Compound & Symmetry & Case & Theory & Remark & Specific surface energy [J m-2] \\
\hline
Si$_{2}$GeN$_{4}$ & P2$_{1}$/m & (010) face, 5.9 Å film & PBE & doubtful: it includes the strain energy of another functional's geometry & 2.3 \\
wurtzite CdTe & - & (11-20) face, 11.7 Å film & PET-MAD-S 1.6 (machine-learned potential) & - & 0.2 \\
MoN & P6$_{3}$/mmc & (10-10) face, 7.4 Å film & r2SCAN+D3(BJ)-ATM & - & 2.6 \\
AlBN$_{2}$ & R3m & (11-20) face, 7.2 Å film & PET-OMat-S (machine-learned potential) & - & 1.1 \\